Calculated properties

Task: estimate the harmonic transition-state theory on rev-vdW-DF2 result for the formation of AlI2* and I* from AlI3* on the Al/Rh-terminated RhAl(110) slab at an initial coverage of 15.8 Rh* per nm² (surface cell area 1.01 nm²) (remark: this method missed its lab check on clean surfaces' barriers; the surface itself rearranges; a bond is so stretched that an adsorbate may be little more than its pieces; an adsorbed state may be short-lived; it may split as it lands; a ligand has nearly left the adsorbed molecule; may be too fast, as any rise to the separated fragments isn't counted).
Answer: log10 of the forward rate constant in s⁻¹ (200 °C) 9.3, log10 of the forward rate constant in s⁻¹ (300 °C) 9.8 and log10 of the forward rate constant in s⁻¹ (400 °C) 10.2

Task: estimate the binary-encounter-Bethe (BEB) theory on G0W0 levels//ωB97X-D3(BJ) result for gaseous SiCl3(OPh) (name: trichloro(phenoxy)silane) (remark: not checked against measurements).
Answer: electron-impact ionization rate coefficient (Maxwellian electrons, kT = 2 eV) 5.9e-16 m³/s, electron-impact ionization rate coefficient (Maxwellian electrons, kT = 3 eV) 5e-15 m³/s, electron-impact ionization rate coefficient (Maxwellian electrons, kT = 5 eV) 3.4e-14 m³/s and electron-impact ionization rate coefficient (Maxwellian electrons, kT = 10 eV) 1.8e-13 m³/s

Q: What does r2SCAN+rVV10 give for anatase TiO2 co-doped with 1 In and 1 Ta on Ti sites per 16 formula units (lowest-energy configuration found, zero stress, space group Pm) (remark: not checked against measurements)?
A: The largest displacement of O from its ideal site is 0.20 Å.

Task: estimate the r2SCAN + harmonic transition-state theory result for Cl migration by the interstitial mechanism in Mo2C (Pbcn) (in the fastest direction, along [001], under 1 bar of Cl2, as if the solution stayed dilute and no compound formed) (remark: not checked against measurements; the lowest interstitial has a host atom off its site, which may take a high barrier to reach; in the undisturbed crystal it would dissolve less, bind to vacancies more strongly and perhaps move faster; the small cell strains the saddle, raising its energy; one saddle of the network is mostly a move of host atoms, with an assumed prefactor; reaching this path from the most stable site may cost more).
Answer: log10 of the permeability in atoms/(m s) (100 °C) -57.9, log10 of the permeability in atoms/(m s) (400 °C) -24.6 and log10 of the permeability in atoms/(m s) (800 °C) -9.1

Task: estimate the DD-RSH-CAM result for the point defect La(Mo) in hexagonal MoTe2 (remark: this charge state isn't settled).
Answer: distance from the La atom to its nearest neighbour, Te (charge -3) 3.00 Å and displacement of the La atom from the lattice site (charge -3) 0.02 Å

Q: What does LAK on r2SCAN geometries give for an O atom (bonded to 1 In and 2 Ga; 2.85 Å from the defect) at interstitial H (charge -1; as a hydroxyl; nearest metals Ga at 2.4 Å, Zn at 2.5 Å, Ga at 2.8 Å, In at 2.8 Å and Zn at 3.0 Å) in amorphous indium gallium zinc oxide with an atomic ratio of In:Ga:Zn = 1:4:1 (remark: such values missed their lab check; a learned potential made the glass; metals trap two of the electrons, and in HSE06 such forms are almost never as stable as charge +1)?
A: The quadrupole coupling C_Q of ¹⁷O is 5.23 MHz.

Task: estimate the LAK on r2SCAN geometries result for an O atom (bonded to 2 In, 1 Ga and 1 Zn; 3.72 Å from the defect) at interstitial H (charge +1; as a hydroxyl; nearest metals Ga at 2.4 Å, Zn at 2.5 Å, In at 2.9 Å, Zn at 3.0 Å and Ga at 3.3 Å) in melt-quenched amorphous InGaZnO4 (quench rate 3 K/ps) (remark: such values missed their lab check; a learned potential made the glass).
Answer: quadrupole coupling C_Q of ¹⁷O -1.51 MHz

Q: What does r2SCAN+rVV10 give for the Pt(111)/w-AlN(0001)/Pt(111) capacitor in short circuit (8 cation planes thick, fcc Pt strained to fit the film, abrupt single-domain model, with 1 N removed and 1 O added for each outermost cation at its top interface, polarized toward the top interface, at the interface that the polarization points away from) (remark: not checked against measurements; an electrode reconstructed)?
A: The areal density of contacts from the film's N to the electrode's Pt is 12.0 per nm², the shortest length of contacts from the film's N to the electrode's Pt is 2.18 Å, the mean length of contacts from the film's N to the electrode's Pt is 2.18 Å, the areal density of contacts from the film's Al to the electrode's Pt is 28.0 per nm², the shortest length of contacts from the film's Al to the electrode's Pt is 2.75 Å and the mean length of contacts from the film's Al to the electrode's Pt is 2.98 Å.